Calculated properties

baddeleyite-type hafnia, Y–H defect pair (Y_Hf–H_i), net spin 1 μB at charge +1 and 0 μB at charge 0 by DD-r2SCAN (remark: the host also self-traps holes; from an extrapolated curve; such barriers missed their lab check, and real ones can be far lower) => ΔEb for hole capture, q = 0 (classical, from potential energy curves along the configuration coordinate) 0.05 eV, ΔEb for h⁺ capture (Marcus), initial charge state 0 0.06 eV
unpassivated RuO2(110) surface, etch step CH3Cl(g) → CH3 (on 1 Ru) + Cl (on 1 Ru) (CH3Cl breaking its C-Cl bond), 1.18 nm² cell by rev-vdW-DF2//r2SCAN+rVV10 (remark: not checked against measurements; its electronic state is in doubt; r2SCAN+rVV10's magnetism here may be an artefact) => energy barrier from the adsorbed state 1.15 eV, relative energy of the transition state, with the separated reactants as zero 0.14 eV, transition-state energy relative to the final state, ETS − EFS 1.04 eV
amorphous InGaZnO4, In atom (neighbours O at 2.07, 2.12, 2.13, 2.16 and 2.18 Å; nearest metal Zn at 3.19 Å; 4.91 Å from the defect) at an O vacancy holding one H (charge 0; as H on metal; the missing O was bonded to 2 In and 1 Zn; nearest metals In at 2.0 Å, In at 2.0 Å, Zn at 2.2 Å, Ga at 2.9 Å and Ga at 3.0 Å) by r2SCAN (remark: a learned potential made the glass; it may ionize in a larger cell; this form is never the stable one in HSE06) => spin-up minus spin-down s-electron count in the atomic PAW sphere 0.002 electrons, l = 1 projected spin population in the atom's PAW augmentation sphere 0.001 electrons, on-site d spin population (PAW sphere) 0.000 electrons
α-cristobalite SiO2(101) with 4.9 single silanols per nm², band of the O-H stretch of OH bonded to Hf (one mode per cell) at the reacting site after the step Hf-O-H* + Hf(NMe2)4 → Hf-O-Hf(NMe2)3* + HNMe2 (earlier: HfCl4 binds at O-H and loses Cl as HCl, then H2O replaces the grafted group's Cl with OH, releasing HCl (three times)), 1.6 nm² cell by rev-vdW-DF2 (remark: not checked against measurements; the product may have lower forms) => infrared intensity I⊥ (per cell, field perpendicular to the surface plane) 14 km/mol
3C-silicon carbide, C self-interstitial (C_i), net spin 0 μB at charge +2 and 1 μB at charge +1 by DD-r2SCAN => (+2/+1) thermodynamic transition level above the valence band edge 1.13 eV, (+2/+1) thermodynamic transition level below the conduction band edge 1.47 eV
adsorbate-free Ti(0001) surface, ordered monolayer of the thiol C10H5F17S (R-SH → RS* + ½ H2, R = 1H,1H,2H,2H-perfluorodecyl), 2.69 molecules per nm², 1 per cell by rev-vdW-DF2 (remark: this kind of calculation missed its lab check; r2SCAN+rVV10's magnetism here may be an artefact; such tilts were far too large; without spin, though the layer may be magnetic) => tail tilt angle θ from the surface normal 49 degrees
NO on clean MgO(100), coverage 0.71 per nm², intact by ωB97M-V//r2SCAN+rVV10 (remark: not checked against measurements) => adsorption energy E_ads (negative = exothermic) -0.12 eV
antiferrodistortive STO, substitutional Pd on the Ti site (Pd_Ti), charge -2, spin 1, about Ci symmetry, nucleus: Ti with 6 O at 1.80 to 2.02 Å, 3.89 Å from the atom with the most spin, mean of 2 alike by PBEsol on HSE06 geometries (remark: hardly checked against measurements for such a metal; some of the distortion may be the host's own; the orbital term is left out, and may be large) => dipolar hyperfine constant T for ⁴⁷Ti (A∥ = a_iso + 2T) -0.83 MHz
CH3CH(CH2)CH3 elimination from surface-bound Al(CH3CH(CH2)CH3)2(CH2CHCH2), giving adsorbed Al(CH3CH(CH2)CH3)(CH2CHCH2) and adsorbed CH3CH(CH2)CH3, on Ni2Al3(10-11) with Al termination by rev-vdW-DF2 (remark: the barrier may be too low, as DFT didn't follow the whole path) => stretched Al-C bond length in the TS geometry (bond breaking) 2.59 angstrom, magnitude of the TS imaginary frequency with the slab atoms held fixed 69 cm^-1, net atomic Bader charges summed over the adsorbate in the transition state -2.34 e, E_ZPE(TS) − E_ZPE(IS) -0.04 eV
Al at the Σ9 (114)[1-10] symmetric tilt grain boundary in fcc Ir, substituting for Ir, 0.8 solute atoms per nm² by PBEsol + Landauer transport (remark: the same calculation in r2SCAN missed its lab check on pure metals' clean boundaries; a lower structure may exist; may not be converged) => increase in resistance-area product over the clean boundary 0.026 fΩ m², specific resistance 0.569 fΩ m², electron reflection coefficient R (mean) 54.0 %, specific Landauer conductance (per unit area) 0.9488 ×10¹⁵ S/m²
antiparallel bilayer of Bi2Te3 in AbCaB CbAcB stacking, sites lettered from the bottom, anions in capitals by rev-vdW-DF2 (remark: not checked against measurements; sensitive to the choice of valence shells) => vertical separation between the closest atomic planes of neighboring layers 2.905 angstrom
breaking of the Zr-O bond by HF(aq) in zirconium silicate modeled as the cluster ZrF3-OSi(OH)3, 3 further explicit waters, etchant at 1 mol/L, a path on which the metal first binds the new group by PBE0-D3(BJ)/SMD//B3LYP-D4 (remark: this method missed its lab check; the metal has fewer neighbors than in many solids, so may react far more easily than its film; the metal may hold too few waters; ωB97M-V's barriers on metals are below measured ones; forms with a further bridge, which can be much lower, were left out) => overall free-energy barrier ΔG‡ (25 °C, largest climb from the reactants or any earlier minimum) 36.7 kJ/mol, log10(k_Eyring/s⁻¹) per bond at 25 °C with 1 mol/L etchant 6.4
zinc-blende InP (F-43m), Rh on In's site, in its lowest form at each charge by HSE06 (remark: the spin is unsure) => thermodynamic transition level ε(+1/0) relative to the valence band maximum at a hydrostatic volumetric strain of -1.5% 0.479 eV, thermodynamic transition level ε(+1/0) relative to the valence band maximum at a hydrostatic volumetric strain of +1.5% 0.486 eV, ε(+1/0) − E_VBM at -2% (001) biaxial strain, lowest-energy orientation 0.448 eV, ε(+1/0) − E_VBM at +2% (001) biaxial strain, lowest-energy orientation 0.300 eV, ε(+1/0) − E_VBM for the lowest-energy orientation under [110] uniaxial stress at -1% strain 0.406 eV, ε(+1/0) − E_VBM for the lowest-energy orientation under [110] uniaxial stress at +1% strain 0.465 eV
nickel interstitial in amorphous Ga2O3, charge +2, Fermi level at mid-gap, mean over cells' lowest sites by r2SCAN (remark: not checked against measurements; a learned potential made the glass) => E_sol vs. bulk Ni -1.19 eV, insertion energy relative to an isolated Ni atom -5.78 eV
aluminum nitride (AlN), Sc–Si defect pair (Sc_Al–Si_Al), charge +1, atom: Sc with 4 N at 2.03 to 2.09 Å, part of the defect by r2SCAN ΔSCF (remark: such values missed their lab check, which had only other elements) => Sc 2p core-level binding energy shift relative to substitutional Sc on the Al site in charge state 0 0.64 eV, Sc 2p BE shift due to initial-state effects, relative to the Sc-on-Al defect at q = 0 0.66 eV, final-state contribution to the Sc 2p core-level shift relative to Sc on the Al site in charge state 0 -0.02 eV
rutile MgF2 (P42/mnm), Br on F's site by r2SCAN => shortest Br–Mg separation, defect charge +1 2.38 angstrom, distance of the Br atom from the lattice site, charge +1 0.12 angstrom